Li2Sc3P3S [R3m, no. 160]
functional: the RPA on formation and cohesion (on r²SCAN's orbitals)
formation energy by the RPA: -1.51 eV per atom
cohesive energy by the RPA: 4.56 eV per atom

Sr2Pb [Pnma, no. 62]
functional: the RPA on formation and cohesion (on r²SCAN's orbitals)
formation energy by the RPA: -0.64 eV per atom
cohesive energy by the RPA: 2.66 eV per atom

Sr3Sn [P63/m]
functional: the RPA on formation and cohesion (on r²SCAN's orbitals)
remark: from white Sn
formation energy by the RPA: -0.46 eV per atom

BeSi(AsO4)2 [P-4, no. 81]
functional: the RPA on formation and cohesion (on r²SCAN's orbitals)
remark: from grey As
formation energy by the RPA: -2.07 eV per atom

AgCuAl2S4 [I-4, no. 82]
functional: the RPA on formation and cohesion (on r²SCAN's orbitals)
formation energy by the RPA: -0.99 eV per atom
cohesive energy by the RPA: 3.91 eV per atom

TiMo2Be9 [R-3m]
functional: the RPA on formation and cohesion (on r²SCAN's orbitals)
remark: from hcp Ti
formation energy by the RPA: -0.27 eV per atom

NiIn2 [Fm-3m]
functional: the RPA on formation and cohesion (on r²SCAN's orbitals)
remark: from fcc In
formation energy by the RPA: -0.16 eV per atom

ScRh3Al [C2/m, no. 12]
functional: the RPA on formation and cohesion (on r²SCAN's orbitals)
formation energy by the RPA: -0.87 eV per atom
cohesive energy by the RPA: 5.69 eV per atom

sulfuryl fluoride [Fmm2, no. 42]
functional: the RPA on formation and cohesion (on r²SCAN's orbitals)
formation energy by the RPA: -1.54 eV per atom
cohesive energy by the RPA: 3.36 eV per atom

Sr2C3 [C2/m, no. 12]
functional: the RPA on formation and cohesion (on r²SCAN's orbitals)
formation energy by the RPA: -0.17 eV per atom
cohesive energy by the RPA: 5.05 eV per atom

La2SnBi [Cmcm, no. 63]
functional: the RPA on formation and cohesion (on r²SCAN's orbitals)
remark: from white Sn
formation energy by the RPA: -1.02 eV per atom

magnesium metaborate [C2/c, no. 15]
functional: the RPA on formation and cohesion (on r²SCAN's orbitals)
formation energy by the RPA: -2.67 eV per atom
cohesive energy by the RPA: 5.87 eV per atom